Crystal	Space group	Case	Functional	Remark	Result
AgAuEu	C2/m, No. 12	-	PBEsol	-	density of states N(E) averaged over approximately E<sub>F</sub> ± 0.2 eV 1.520 states/eV per atom; spin polarization around the Fermi energy 79.64 %; highest spin moment of any atom 6.545 μ_B
Sc<sub>2</sub>CoO	R-3m, No. 166	-1% [0001] uniaxial strain	PBEsol	-	atomic volume 13.2 Å^3/atom
Sr4TiRuO8	Cmmm	-	r2SCAN	-	net magnetization 0.14 μ_B/atom
Ge<sub>5</sub>Sn	Cmmm, No. 65	-	MACE-MPA-0 (machine-learned potential)	doubtful: it relaxed to a cell whose proportions differ from the given one's by over 8%	atomic volume 20.9 Å^3/atom
Ru<sub>4</sub>VSc<sub>3</sub>	R-3m, No. 166	-	r2SCAN	-	lattice parameter along the a axis 4.444 Å; c 21.78 Å; ρ<sub>calc</sub> 7.889 g/cm^3; average nearest-neighbor distance 2.625 Å
CGe<sub>8</sub>Si<sub>3</sub>	P3m1, No. 156	-	SCAN	doubtful: it includes the strain energy of another functional's geometry	ΔE<sub>f</sub> 0.27 eV atom⁻¹
CdNa<sub>4</sub>As<sub>2</sub>	R-3m, No. 166	biaxial ε<sub>∥</sub> = +1.2%, (0001) plane	SevenNet-0 (machine-learned potential)	-	atomic volume 29.8 Å^3/atom
Mo<sub>14</sub>NbTi	Cmmm, No. 65	+3% [001] uniaxial strain	r2SCAN	-	atomic volume 16.0 Å^3/atom
Bi<sub>2</sub>FeCoO<sub>8</sub>	Cmmm, No. 65	-	optPBE-vdW	doubtful: the result may owe much to the strain of another method's geometry	highest spin moment of any atom 1.806 μ_B
Sn<sub>4</sub>VTe<sub>10</sub>	P-3m1, No. 164	-3% [11-20] uniaxial strain	rVV10	-	lattice parameter along the a axis 4.311 Å; c 30.67 Å; ρ<sub>calc</sub> 6.270 g/cm^3; average nearest-neighbor distance 2.994 Å; shortest center-to-vertex distance in the V coordination polyhedron 2.822 Å; longest center-to-vertex distance in the V coordination polyhedron 2.847 Å
In<sub>5</sub>PSb<sub>4</sub>	Cmmm, No. 65	P = 1 GPa	r2SCAN	-	longest center-to-vertex distance in the Sb coordination polyhedron 3.686 Å; volumetric change -2.515 %
RuMn2Al3	P4/mmm	-	optPBE-vdW	-	net magnetization 0.72 μ_B/atom
GaIn<sub>3</sub>S<sub>4</sub>	Cm, No. 8	-	r2SCAN+D3(BJ)	-	shortest center-to-vertex distance in the In coordination polyhedron 2.492 Å; longest center-to-vertex distance in the In coordination polyhedron 2.768 Å
Ba<sub>2</sub>SeH<sub>2</sub>	I4/mmm, No. 139	-	ωB97X	-	calculated E<sub>gap</sub> 7.61 eV
Ta2Mn3Co	R-3m	-	r2SCAN	-	density of states N(E) averaged over approximately E<sub>F</sub> ± 0.2 eV 0.986 states/eV per atom
IrRuSc<sub>2</sub>	Fm-3m, No. 225	-	HSE06	-	atomic volume 16.3 Å^3/atom